Calculated properties

At the r2SCAN+U+V level, the magnesium cadmium vanadium fluoride Mg3CdV4F16 [Imm2] (element: V) shows an average U value from linear response theory with r²SCAN of 5.73 eV and a mean linear-response V (metal–ligand, r2SCAN) of 1.63 eV.